Calculated properties

a-InGaZnO (In:Ga:Zn = 1:3:6), H on metal at an O vacancy holding two H (charge 0) by r²SCAN (remark: such values missed their lab check, which had only other elements; a learned potential made the glass; some sites include a lasting rearrangement of the glass) -> size of the quadrupole coupling C_Q of ²H (mean over the 4 sites where it's bonded to 2 Zn) 0.059 MHz